Computed values

At the r2SCAN+rVV10 level, the reaction C5H14NSi* → CH2* + C4H12NSi* at a full inhibitor layer of (dimethylamino)trimethylsilane (bound by SiMe3(NMe2) → SiC5H14N* + ½ H2; 2.2 per nm²) on clean ruthenium (10$\bar{1}$0) surface (0.92 nm² surface unit cell) (remark: r2SCAN+rVV10's magnetism here may be an artefact) shows a d$_{TS}$(Si–C) of the bond cleaved in the reaction of 1.98 Å, a lower bound on the magnitude of the imaginary vibrational frequency at the transition state of 138 1/cm and a zero-point energy correction to the activation energy of -0.01 eV.
At the r2SCAN+rVV10 level, the reaction C6H17N2Si* → CH2* + C5H15N2Si* at a full inhibitor layer of bis(dimethylamino)dimethylsilane (bound by SiMe2(NMe2)2 → SiC6H17N2* + ½ H2; 0.7 per nm²) on clean cobalt (0001) surface (1.47 nm² surface unit cell) shows a d$_{TS}$(Si–C) of the bond cleaved in the reaction of 2.24 Å, a lower bound on the magnitude of the imaginary vibrational frequency at the transition state of 127 1/cm and a zero-point energy correction to the activation energy of -0.04 eV.
According to r2SCAN+rVV10, the reaction C8H20NSi* → CH2* + C7H18NSi* at a full inhibitor layer of (tert-butyl)(dimethylamino)dimethylsilane (bound by SiMe2(tBu)(NMe2) → SiC8H20N* + ½ H2; 2.0 per nm²) on clean tungsten (110) surface (1.48 nm² surface unit cell) has a d$_{TS}$(Si–C) of the bond cleaved in the reaction of 2.17 Å, a lower bound on the magnitude of the imaginary vibrational frequency at the transition state of 139 1/cm and a zero-point energy correction to the activation energy of -0.07 eV.